Simulation summary

- As8 Se3 (R-3m, no. 166): r2SCAN+rVV10 400–700 nm absorption cross section per volume of a sphere in water in the small-particle limit 6.9 μm²/μm³, 700–1350 nm absorption cross section per volume of a sphere in water in the small-particle limit 2.3 μm²/μm³
- Ba6Au2Zn (Fmmm): r2SCAN+rVV10 400–700 nm absorption cross section per volume of a sphere in water in the small-particle limit 39 μm²/μm³, 700–1350 nm absorption cross section per volume of a sphere in water in the small-particle limit 7.4 μm²/μm³
- Mg2Hf4Zr (Cmmm): DFT (r2SCAN) 400–700 nm absorption cross section per volume of a sphere in water in the small-particle limit 16 μm²/μm³, 700–1350 nm absorption cross section per volume of a sphere in water in the small-particle limit 3.9 μm²/μm³
- Ta2Ni3Rh3 (Pmmm): DFT (r2SCAN) 400–700 nm absorption cross section per volume of a sphere in water in the small-particle limit 6.8 μm²/μm³, 700–1350 nm absorption cross section per volume of a sphere in water in the small-particle limit 2.6 μm²/μm³
- Mg1 Nb1 Pd2 (P4/mmm, no. 123): DFT (r2SCAN) 400–700 nm absorption cross section per volume of a sphere in water in the small-particle limit 18 μm²/μm³, 700–1350 nm absorption cross section per volume of a sphere in water in the small-particle limit 4.0 μm²/μm³
- Ga5Al2 (P4/mbm): DFT (r2SCAN) 400–700 nm absorption cross section per volume of a sphere in water in the small-particle limit 2.9 μm²/μm³, 700–1350 nm absorption cross section per volume of a sphere in water in the small-particle limit 0.67 μm²/μm³
- Cu1 Mg2 Pt1 (I-4m2, no. 119): DFT (r2SCAN) 400–700 nm absorption cross section per volume of a sphere in water in the small-particle limit 26 μm²/μm³, 700–1350 nm absorption cross section per volume of a sphere in water in the small-particle limit 4.2 μm²/μm³
- Ba4PdCu3 (Pmm2): DFT (r2SCAN) 400–700 nm absorption cross section per volume of a sphere in water in the small-particle limit 27 μm²/μm³, 700–1350 nm absorption cross section per volume of a sphere in water in the small-particle limit 8.3 μm²/μm³
- Te2 Ti3 (I4/mmm, no. 139): r2SCAN+rVV10 400–700 nm absorption cross section per volume of a sphere in water in the small-particle limit 12 μm²/μm³, 700–1350 nm absorption cross section per volume of a sphere in water in the small-particle limit 4.9 μm²/μm³
- Mg3PdAg (Cmcm): DFT (r2SCAN) 400–700 nm absorption cross section per volume of a sphere in water in the small-particle limit 23 μm²/μm³, 700–1350 nm absorption cross section per volume of a sphere in water in the small-particle limit 2.6 μm²/μm³
- B2 C3 Th2 (Pnnm, no. 58): DFT (r2SCAN) 400–700 nm absorption cross section per volume of a sphere in water in the small-particle limit 15 μm²/μm³, 700–1350 nm absorption cross section per volume of a sphere in water in the small-particle limit 8.0 μm²/μm³
- Ni1 Pd1 Rh1 S4 (Imma, no. 74): DFT (r2SCAN) 400–700 nm absorption cross section per volume of a sphere in water in the small-particle limit 15 μm²/μm³, 700–1350 nm absorption cross section per volume of a sphere in water in the small-particle limit 6.7 μm²/μm³
- Ag4 Bi1 Sb1 (F-43m, no. 216): DFT (r2SCAN) 400–700 nm absorption cross section per volume of a sphere in water in the small-particle limit 14 μm²/μm³, 700–1350 nm absorption cross section per volume of a sphere in water in the small-particle limit 4.2 μm²/μm³
- Cr1 Ge1 Ti1 (I4/mmm, no. 139): DFT (r2SCAN) 400–700 nm absorption cross section per volume of a sphere in water in the small-particle limit 15 μm²/μm³, 700–1350 nm absorption cross section per volume of a sphere in water in the small-particle limit 4.8 μm²/μm³
- Au3 In1 Pd3 (R-3m, no. 166): DFT (r2SCAN) 400–700 nm absorption cross section per volume of a sphere in water in the small-particle limit 22 μm²/μm³, 700–1350 nm absorption cross section per volume of a sphere in water in the small-particle limit 4.7 μm²/μm³
- Y4ScTe5 (I4/m): r2SCAN+rVV10 400–700 nm absorption cross section per volume of a sphere in water in the small-particle limit 26 μm²/μm³, 700–1350 nm absorption cross section per volume of a sphere in water in the small-particle limit 17 μm²/μm³
- NbVMo (I4mm): DFT (r2SCAN) 400–700 nm absorption cross section per volume of a sphere in water in the small-particle limit 10 μm²/μm³, 700–1350 nm absorption cross section per volume of a sphere in water in the small-particle limit 3.6 μm²/μm³
- Ca1 Ni1 Sn1 (C2/m, no. 12): DFT (r2SCAN) 400–700 nm absorption cross section per volume of a sphere in water in the small-particle limit 23 μm²/μm³, 700–1350 nm absorption cross section per volume of a sphere in water in the small-particle limit 6.9 μm²/μm³
- C2 In2 Nb3 Sc1 (P3m1, no. 156): DFT (r2SCAN) 400–700 nm absorption cross section per volume of a sphere in water in the small-particle limit 12 μm²/μm³, 700–1350 nm absorption cross section per volume of a sphere in water in the small-particle limit 4.7 μm²/μm³
- Cu4 Pd3 Pt1 (P4/mmm, no. 123): DFT (r2SCAN) 400–700 nm absorption cross section per volume of a sphere in water in the small-particle limit 19 μm²/μm³, 700–1350 nm absorption cross section per volume of a sphere in water in the small-particle limit 4.6 μm²/μm³
- Al2 Ba1 In2 (I4/mmm, no. 139): DFT (r2SCAN) 400–700 nm absorption cross section per volume of a sphere in water in the small-particle limit 10 μm²/μm³, 700–1350 nm absorption cross section per volume of a sphere in water in the small-particle limit 4.5 μm²/μm³
- Fe1 Ir2 Mn1 (P4/mmm, no. 123): DFT (r2SCAN) 400–700 nm absorption cross section per volume of a sphere in water in the small-particle limit 6.8 μm²/μm³, 700–1350 nm absorption cross section per volume of a sphere in water in the small-particle limit 2.7 μm²/μm³
- Y3RhB7 (Cmcm): DFT (r2SCAN) 400–700 nm absorption cross section per volume of a sphere in water in the small-particle limit 13 μm²/μm³, 700–1350 nm absorption cross section per volume of a sphere in water in the small-particle limit 6.5 μm²/μm³
- Al2 Hf1 Rh1 (Cmcm, no. 63): DFT (r2SCAN) 400–700 nm absorption cross section per volume of a sphere in water in the small-particle limit 17 μm²/μm³, 700–1350 nm absorption cross section per volume of a sphere in water in the small-particle limit 5.1 μm²/μm³